crystal; case; functional; remark; shortest nonbonded P···H distance between adsorbate P and surface H [Å]; largest Δd(P-H) on adsorption [Å]
PH3 adsorbed on Si(111), with one OH on each top Si atom; coverage 0.87 per nm², intact; r²SCAN+rVV10; an idealized termination; 2.34; -0.011